Simulation summary

Formula	Case	Theory	Remark	Result
rearranged form of fluorinated α-Al2O3(1-102), with terminal F and bridging F, after adsorbing 4.9 HF per nm²	1.22 nm² slab cell	r2SCAN+rVV10	a rebuilt layer, which a real surface needn't reach; from a provisional projection	bond-averaged ICOHP before surface treatment for the surviving backbonds to F and O of a surface Al atom to which the treatment attaches 1 new F -5.67 eV; mean back-bond ICOHP after the modification step for surface aluminum bearing 1 added F (intact bonds to fluorine and oxygen only) -4.87 eV
fluorinated m-HfO2(001) (7.6 bridging F nm⁻²) after exchange of 1.9 O nm⁻² for 2 F apiece	1.05 nm² slab cell	r2SCAN+rVV10	a rebuilt layer, which a real surface needn't reach; from a provisional projection; the starting surface has a lower form	bond-averaged ICOHP before surface treatment for the surviving backbonds to F and O of a surface Hf atom to which the treatment attaches 1 new F -4.36 eV